Task: estimate the HSE06 on r2SCAN geometries result for an O atom (bonded to 3 In and 1 Zn; 3.69 Å from the defect) at interstitial H (charge -1; as H on metal; nearest metals Zn at 1.8 Å, In at 2.0 Å, Zn at 2.1 Å, Ga at 3.1 Å and Ga at 3.4 Å) in amorphous InGaZnO₄ generated with a cooling rate of 3 K/ps (remark: such values missed their lab check; a learned potential made the glass; usually not the lowest form at this charge; includes a lasting rearrangement of the glass).
Answer: ¹⁷O C_Q 2.67 MHz